Simulation summary

formula & symmetry & case & method & computed bandgap [eV] & experimental value \\
\hline
CoPt3 & I4/mmm & (100) surface, 7.6 Å film & DFT-HSE06 & 0.0 & - \\
arsenopyrite-type FeAsSe & - & - & EV93 & 0.5 & band gap = 0.6 eV (arsenopyrite type, ceramic, thermal gap, from resistivity at 600-900 K, resistivity vs temperature) \\
PbSnS$_2$ & - & (10$\bar{1}$0) slab, t$_{film}$ ≈ 8 Å, surface ∥ parent {211}_cubic, outermost Pb → Zn & DFT-HSE06 & 1.0 & - \\
(11$\bar{2}$0) Ga$_4$NP$_2$Sb surface & P3m1 & 5.7 Å slab & DFT-r2SCAN & 0.9 & - \\
(110) ScPtNiSn surface & F$\bar{4}$3m & 6.8 Å slab & DFT-PBEsol & 0.0 & - \\
(010) AgSn$_2$As$_3$ surface & Cc & 6.4 Å slab & DFT-HSE06 & 0.0 & - \\
CdZn2Te3 & Imm2 & - & HISS & 2.2 & - \\
Sr3AgIn & - & (001) film, about 11 Å thick ({110} on the underlying tetragonal axes), with Sn for the outermost In & DFT-HSE06 & 0.0 & - \\
NaLiZnSe2 & C2/m & (001) surface, 7.9 Å film & optB88-vdW & 1.7 & - \\
Sr$_4$O$_2$TeSe & Amm2 & - & DFT-r2SCAN & 2.1 & - \\
Sc$_3$CoAl$_3$Sn$_2$ & P$\bar{6}$2m & - & DFT-HSE06 & 0.0 & - \\
(101) Hf$_2$TiGe$_2$ surface & P4/mbm & 9.8 Å slab & SG4 & 0.0 & - \\